Computed values

| compound | space group | theory | volume [Å³ per atom] |
|---|---|---|---|
| Cs4Cu2PdS6 (cesium copper palladium sulfide) | #12 | r2SCAN | 32.2 |